Calculated properties

crystal & system & theory & remark & reverse activation barrier from the separately adsorbed products [eV] \\
\hline
Si₂H₆* dissociation to 2 SiH₃* on Mo(110) pre-covered with 8.0 O atoms/nm² & in-plane cell area 1.12 nm² & rev-vdW-DF2 & this method missed its lab check on clean surfaces' barriers; the layer rearranges into a higher form than its reference, and a lower one may exist; an adsorbed state may be short-lived & 0.94 \\